DFT results

r2SCAN+rVV10 predicts that the reaction Si-N + NH3 → Si-NH2 + H-N of one molecule with one Si-N bond in hydrogenated amorphous silicon carbonitride (SiCN:H) with 39% H (modelled as Si36N22C28H54) (at one 1.79 Å bond picked for a low product, with the attacked Si bonded to 4 N, and the leaving N to 3 Si at angles of 112° and 127° to the bond, with the molecule beside it, before it reacts) (remark: the glass is a bond-switching model) has a Bader charge on Si at the site of attack of 3.08 e, a leaving N Bader charge of -2.32 e, an AIM charge on the nitrogen atom from the reactant molecule of -1.18 e and a net atomic charge of the transferred H from Bader analysis of 0.39 e.